LAK on r²SCAN geometries run on amorphous-phase InGaZnO4, O atom (neighbours Zn at 1.90 Å (which has 4 O), Zn at 1.95 Å (3 O), Zn at 2.00 Å (4 O), Zn at 2.09 Å (5 O); 3.51 Å from the defect) at an O vacancy (charge +1; the missing O was bonded to 2 Ga and 1 Zn; nearest metals Ga at 2.3 Å, Zn at 2.7 Å, Ga at 3.2 Å, Ga at 3.3 Å and Zn at 3.5 Å) (remark: a learned potential made the glass; this form is never the stable one in HSE06) finished: net s spin on the atom (in its PAW sphere) = 0.005 electrons, net p spin on the atom (in its PAW sphere) = 0.065 electrons